Calculations on HfZr3Mo2Si4 in Amm2 ((001) in-plane biaxial strain of +2%, no out-of-plane cell relaxation) with DFT-HSE06 yield an electronic density of states near the Fermi level (within about 0.2 eV) of 0.278 states/eV per atom, an energy relative to the unstrained structure of 16.93 meV/atom and an average in-plane stress (tensile positive) of 7.653 GPa.
Calculations on CaAg2 in P6/mmm with HSE03 yield an electronic density of states near the Fermi level (within about 0.2 eV) of 0.335 states/eV per atom and a ⟨vF⟩ of 8.918 10⁵ m/s.
Calculations on Au2Ag3 in R-3m with vdW-DF-cx yield an electronic density of states near the Fermi level (within about 0.2 eV) of 0.262 states/eV per atom.
Calculations on TiTe2 in P63mc with HSE06+D3(BJ) yield an electronic density of states near the Fermi level (within about 0.2 eV) of 0.287 states/eV per atom.